According to r²SCAN+rVV10, Rb4PbP2S8 in Ibam has a calculated direct band gap with SOC of 2.35 eV.